Simulation summary

Crystal & Symmetry & Theory & Remark & ΔE_f [eV per atom] \\
\hline
MgZn4CdO6 & P3m1 & MACE-MPA-0 (machine-learned potential) & - & -1.68 \\
Si8C7Ge & Pm & PW91 & doubtful: it includes the strain energy of another functional's geometry & -0.03 \\